Computed values

Mg substituting for Hf in amorphous HfO2 sandwiched between Ru(0001) electrodes, 2.9 Å from the electrode's outer plane at interface 1, at a site bonded to 5 O + 3 Ru, 10.5×10¹³ per cm²; LAK (remark: one site in one model; includes a wider rearrangement of the stack; far spins add noise; not checked against measurements); formation energy at the electrode's Fermi level (against hcp Mg and hcp Hf) 1.97 eV
interstitial C in a stack of monoclinic HfO2(010) between TiN(001) electrodes with 7.5 more O per nm², 0.7 Å from the electrode's outer plane at interface 1, 9.4×10¹³ per cm²; LAK (remark: one site in one model; not checked against measurements); formation energy at the electrode's Fermi level (against graphite) 1.98 eV